Li2BaCaSb2 (P-3m1) | GGA-PBEsol | Hill-averaged shear modulus GH: 29.19 GPa | Hill-averaged Young's modulus: 69.19 GPa | C11: 81.24 GPa | C12: 15.70 GPa | C13: 18.79 GPa
OsPt4 (I4/m) | HSE06 hybrid DFT | formation energy from the elements: 0.05 eV atom⁻¹